amorphous ternary oxide containing indium and zinc in a mole ratio of 1 to 3, O atom (bonded to 2 In and 2 Zn; 3.88 Å from the defect) at interstitial H (charge -1; as a hydroxyl; nearest metals Zn at 2.4 Å, Zn at 2.4 Å, Zn at 2.7 Å, Zn at 2.8 Å and Zn at 2.9 Å); HSE06 on r²SCAN geometries (remark: such values missed their lab check; a learned potential made the glass; it may ionize in a larger cell; metals trap two of the electrons, and in HSE06 such forms are almost never as stable as charge +1; includes a lasting rearrangement of the glass); NQCC C_Q for ¹⁷O 1.14 MHz
amorphous ternary oxide containing indium and zinc in a mole ratio of 1 to 1, O atom (bonded to 1 In and 2 Zn at 1.87 to 2.04 Å), melt-quench model no. 7, without defects; LAK on r²SCAN geometries (remark: such values missed their lab check; a learned potential made the glass); NQCC C_Q for ¹⁷O 3.13 MHz
amorphous ternary oxide containing indium and gallium in a mole ratio of 1 to 1, O atom (bonded to 2 In and 1 Ga; 3.41 Å from the defect) at an O vacancy holding two H (charge 0; as two H on metals; the missing O was bonded to 3 In and 1 Ga; nearest metals In at 1.9 Å, In at 2.1 Å, Ga at 2.4 Å, In at 2.5 Å and In at 3.9 Å); LAK on r²SCAN geometries (remark: such values missed their lab check; a learned potential made the glass); NQCC C_Q for ¹⁷O 3.15 MHz
amorphous ternary oxide containing indium and zinc in a mole ratio of 5 to 1, O atom (bonded to 3 In; 3.10 Å from the defect) at an O vacancy (charge +2; the missing O was bonded to 3 In; nearest metals In at 2.5 Å, In at 2.6 Å, In at 2.6 Å, In at 3.4 Å and In at 3.4 Å); LAK on r²SCAN geometries (remark: such values missed their lab check; a learned potential made the glass); NQCC C_Q for ¹⁷O 5.54 MHz